Calculated properties

| compound | symmetry | theory | density [g/cm³] | states at Fermi level [per eV per atom] |
|---|---|---|---|---|
| O₄RuV | I4₁md, #109 | r²SCAN+U | 5.85 | 0.236 |